Computed values

gas-phase dissociative electron attachment e⁻ + Sn(SiMe3)Cl3 → Sn(SiMe3)Cl2⁻ + Cl | B2GP-PLYP-D3(BJ)//ωB97X-D3(BJ) (remark: not checked against measurements) | thermochemical threshold at 0 K: 0.89 eV
dissociative ionization of gaseous CFCl₂Br into CFClBr + Cl⁺ + 2 e⁻ by electron impact | CCSD(T)//ωB97X-D3(BJ) | thermochemical threshold at 0 K: 16.08 eV
the gas-phase dissociative electron attachment e⁻ + Al(nBu)Cl2 → AlCl2⁻ + nBu | ωB97M-V//ωB97X-D3(BJ) (remark: not checked against measurements) | thermochemical threshold at 0 K: 1.10 eV
the gas-phase dissociative ionization e⁻ + HfH2F2 → HfHF2⁺ + H + 2 e⁻ | CCSD(T)//ωB97X-D3(BJ) (remark: not checked against measurements) | thermochemical threshold at 0 K: 11.11 eV
gas-phase dissociative electron attachment e⁻ + GeMe(SiH3) → Ge(SiH3)⁻ + CH3 | CCSD(T)//ωB97X-D3(BJ) (remark: not checked against measurements) | thermochemical threshold at 0 K: 0.99 eV
the gas-phase dissociative ionization e⁻ + Ir(MeCp)(C2H4) → Ir(C2H4) + MeCp⁺ + 2 e⁻ | PBE0-D3(BJ)//ωB97X-D3(BJ) (remark: not checked against measurements; a ground state's spin is unsure) | thermochemical threshold at 0 K: 11.83 eV
the gas-phase ion-pair formation e⁻ + WF5(OH) → WF4(OH)⁺ + F⁻ + e⁻ | ωB97M-V//ωB97X-D3(BJ) (remark: not checked against measurements) | thermochemical threshold at 0 K: 9.95 eV
electron-induced dipolar dissociation of gaseous TaOCl₃ into Cl⁻ and TaOCl₂⁺ | PBE0-D3(BJ)//ωB97X-D3(BJ) (remark: not checked against measurements) | thermochemical threshold at 0 K: 9.98 eV
the gas-phase dissociative ionization e⁻ + GeCpMe3 → GeCpMe2 + CH3⁺ + 2 e⁻ | ωB97M-V//ωB97X-D3(BJ) (remark: not checked against measurements) | thermochemical threshold at 0 K: 13.15 eV
electron-induced dipolar dissociation of gaseous SnCl₂(NH₃) into Cl⁻ and SnCl(NH₃)⁺ | ωB97M-V//ωB97X-D3(BJ) (remark: not checked against measurements) | thermochemical threshold at 0 K: 6.73 eV
gas-phase ion-pair formation e⁻ + ScCl3(OMe2) → ScCl3⁻ + Me2O⁺ + e⁻ | ωB97M-V//ωB97X-D3(BJ) (remark: not checked against measurements) | thermochemical threshold at 0 K: 9.31 eV
gas-phase dissociative ionization e⁻ + Nb(O)Me3 → Nb(O)Me2⁺ + CH3 + 2 e⁻ | B2GP-PLYP-D3(BJ)//ωB97X-D3(BJ) (remark: not checked against measurements) | thermochemical threshold at 0 K: 10.33 eV
gas-phase ion-pair formation e⁻ + SnMeBr → SnMe⁺ + Br⁻ + e⁻ | CCSD(T)//ωB97X-D3(BJ) (remark: not checked against measurements) | thermochemical threshold at 0 K: 6.93 eV
gas-phase dissociative ionization e⁻ + MoCp2(OMe) → MoCp2 + OCH3⁺ (rearranged) + 2 e⁻ | ωB97M-V//ωB97X-D3(BJ) (remark: not checked against measurements) | thermochemical threshold at 0 K: 9.82 eV
gas-phase ion-pair formation e⁻ + WCp(CO)(NO) → WCp(CO)⁺ + NO⁻ + e⁻ | PBE0-D3(BJ)//ωB97X-D3(BJ) (remark: not checked against measurements; a ground state's spin is unsure) | thermochemical threshold at 0 K: 10.27 eV
dissociative attachment process e + CH₃Cl → Cl⁻ + CH₃ in the gas phase | ωB97M-V//ωB97X-D3(BJ) (remark: not checked against measurements) | thermochemical threshold at 0 K: 0.00 eV
the gas-phase dissociative electron attachment e⁻ + SiCl(OMe) → Si(OMe)⁻ + Cl | ωB97M-V//ωB97X-D3(BJ) (remark: not checked against measurements) | thermochemical threshold at 0 K: 4.39 eV
gas-phase dissociative electron attachment e⁻ + GaH2(NHMe) → GaH(NHMe) + H⁻ | PBE0-D3(BJ)//ωB97X-D3(BJ) (remark: not checked against measurements) | thermochemical threshold at 0 K: 2.76 eV
gas-phase dissociative electron attachment e⁻ + TeCl(OMe) → TeCl⁻ + OCH3 | ωB97M-V//ωB97X-D3(BJ) (remark: not checked against measurements) | thermochemical threshold at 0 K: -0.17 eV
the gas-phase ion-pair formation e⁻ + SiCl2(C2H4) → SiCl(C2H4)⁺ (rearranged) + Cl⁻ + e⁻ | r2SCAN-D4//ωB97X-D3(BJ) (remark: not checked against measurements) | thermochemical threshold at 0 K: 8.43 eV
the gas-phase dissociative ionization e⁻ + AlCl2(NC4H8) → AlCl(NC4H8) + Cl⁺ + 2 e⁻, ligand: pyrrolidino | PBE0-D3(BJ)//ωB97X-D3(BJ) (remark: not checked against measurements) | thermochemical threshold at 0 K: 17.94 eV
the gas-phase ion-pair formation e⁻ + CFClBrI → CFClI⁺ + Br⁻ + e⁻ | PBE0-D3(BJ)//ωB97X-D3(BJ) (remark: not checked against measurements) | thermochemical threshold at 0 K: 7.07 eV
gas-phase ion-pair formation e⁻ + WCp(CO)2 → W(CO)2⁺ + Cp⁻ + e⁻ | r2SCAN-D4//ωB97X-D3(BJ) (remark: not checked against measurements; a ground state's spin is unsure) | thermochemical threshold at 0 K: 10.45 eV
gas-phase dissociative ionization e⁻ + SnCl4(NCMe) → SnCl3(NCMe)⁺ + Cl + 2 e⁻, NCMe: acetonitrile | PBE0-D3(BJ)//ωB97X-D3(BJ) (remark: not checked against measurements) | thermochemical threshold at 0 K: 10.09 eV